DFT results

Experiment gives unstrained TiO2 (anatase, I41/amd) a smallest direct gap of 3.5 eV. When baddeleyite-type TiO2 (P2_1/c, No. 14) (applied [100]–[010] shear of +1.5%) is calculated with HSE, the calculated min. direct gap is 3.929 eV.